DFT results

[r²SCAN on r²SCAN+rVV10 geometries] NH2/NH-terminated β-Si3N4(0001) with 6.0 NH2 nm⁻² and 6.0 NH nm⁻², C atom (in C7H9Ru; bonded to 2 H and 2 C) of the adsorbed product of the step N-H* + Ru(EtCp)2 → N-Ru(EtCp)* + EtCpH, adsorbate coverage of 0.67 per nm² (remark: the product may have lower forms): ground-state Bader charge of C = 0.10 e, QTAIM charge of C in the presence of the core hole, including the hole's charge = -1.09 e, screening electrons gained by the adsorbate with the core hole (Bader count, which overstates charge transfer) = 0.16
[r²SCAN on r²SCAN+rVV10 geometries] pristine Mo(110), C atom (bonded to H, 2 C and Hf; one of 10 alike) of intact adsorbed HfCp2Cl2, adsorbate coverage of 0.89 per nm² (remark: at best metastable, as a reacted form is lower): ground-state Bader charge of C = -0.16 e, difference between the highest and lowest initial-state C 1s shifts of like atoms = 0.14 eV